GGA-PBEsol predicts that a free-standing 2D crystal of PbICl (remark: doubtful) has a VBM depth below vacuum of 6.61 eV.